r²SCAN+rVV10 gives the CuAu(101)/bixbyite-type Sc2O3(110) interface a spacing of 2.07 Å.

r²SCAN+rVV10 gives Ni(111) on CaCO3(10−14) (calcite structure) a spacing of 2.20 Å.

r²SCAN+rVV10 gives the Ni(001)/monoclinic tungsten trioxide-type WO3(−101) interface a spacing of 1.46 Å.

r²SCAN+rVV10 gives the In(101)/β-YF3-type YF3(111) interface a spacing of 2.27 Å.

r²SCAN+rVV10 gives the Bi(0001)/fluorite-type CaF2(111) interface a spacing of 3.28 Å.

r²SCAN+rVV10 gives Sb(0001) on BiOCl(001) (matlockite structure) a spacing of 3.07 Å.

r²SCAN+rVV10 gives the Cu(001)/rock salt-type MgO(110) interface a spacing of 2.16 Å.

r²SCAN+rVV10 predicts that the Cr(110)/orthorhombic perovskite-type CaSnO3(001) interface has a spacing of 1.24 Å.

r²SCAN+rVV10 gives the Pt(001)/La-ended X1 oxyorthosilicate-type La2SiO5(010) interface a spacing of 2.13 Å.

r²SCAN+rVV10 predicts that the Os(0001)/wolframite-type ZnWO4(010) interface has a spacing of 2.03 Å.

r²SCAN+rVV10 predicts that Rh(001) on LiGaO2(010) (β-NaFeO2 structure) has a spacing of 1.71 Å.

r²SCAN+rVV10 predicts that the Cu(111)/TaN(110) (rock salt type) interface has a spacing of 2.20 Å.

r²SCAN+rVV10 predicts that the Al(001)/Mg-ended cubic perovskite-type KMgF3(001) interface has a spacing of 2.37 Å.

r²SCAN+rVV10 gives the Ir(001)/ZrO2(−111) (baddeleyite type) interface a spacing of 1.53 Å.

r²SCAN+rVV10 predicts that the Au(111)/X1 oxyorthosilicate-type La2SiO5(−101) interface has a spacing of 2.17 Å.

r²SCAN+rVV10 predicts that the Rh(111)/SiO2(0001) (quartz type) interface has a spacing of 3.07 Å.

r²SCAN+rVV10 gives Pd(111) on LaOBr(001) (matlockite structure) a spacing of 2.42 Å.

r²SCAN+rVV10 gives K(110) on Al-ended LiAlO2(101) (γ-LiAlO2 structure) a spacing of 1.04 Å.

r²SCAN+rVV10 predicts that the Ir(111)/rutile-type MgF2(100) interface has a spacing of 2.87 Å.

r²SCAN+rVV10 predicts that the Bi(0001)/rutile-type MgF2(110) interface has a spacing of 2.49 Å.

r²SCAN+rVV10 predicts that the AgMg(110)/rock salt-type NbN(110) interface has a spacing of 2.26 Å.

r²SCAN+rVV10 predicts that the CuPd(110)/lithium niobate-type LiNbO3(11−20) interface has a spacing of 1.81 Å.

r²SCAN+rVV10 gives Os(0001) on ZrSiO4(101) (zircon structure) a spacing of 2.28 Å.

r²SCAN+rVV10 predicts that Rh(001) on Li2CO3(001) (zabuyelite structure) has a spacing of 2.44 Å.

r²SCAN+rVV10 predicts that Be(0001) on LaOCl(001) (matlockite structure) has a spacing of 3.10 Å.

r²SCAN+rVV10 predicts that the Ir(001)/Al2O3(11−20) (corundum type) interface has a spacing of 1.93 Å.

r²SCAN+rVV10 predicts that the Tl(0001)/HfO2(111) (baddeleyite type) interface has a spacing of 2.41 Å.

r²SCAN+rVV10 gives the In(101)/fluorite-type CdF2(110) interface a spacing of 2.39 Å.

r²SCAN+rVV10 predicts that the Cu(111)/Sr-ended orthorhombic perovskite-type SrHfO3(010) interface has a spacing of 2.55 Å.

r²SCAN+rVV10 predicts that Ni(001) on LiGaO2(100) (β-NaFeO2 structure) has a spacing of 1.80 Å.

r²SCAN+rVV10 predicts that Rh(111) on GeO2(101) (rutile structure) has a spacing of 1.76 Å.

r²SCAN+rVV10 gives the TiN(001)/anti-anatase-type Mo2N(101) interface a spacing of 1.94 Å.